Calculated properties

HfSiO₄ (I4₁/amd, #141), diffusion of interstitial Ge, zircon-type, q=0 by HSE (remark: The lowest form's or the saddle's largest moves, in the smaller cell and then in HSE06, add up to over 0.8 Å, so HSE06's value is less sure) => migration barrier (along [0 0 1]) 0.44 eV
ZrO₂, diffusion of interstitial Ca, monoclinic, q=+2 by RPA+ on HSE06's orbitals (remark: this method missed its lab check) => migration barrier (within the (-1 0 2) plane) 2.26 eV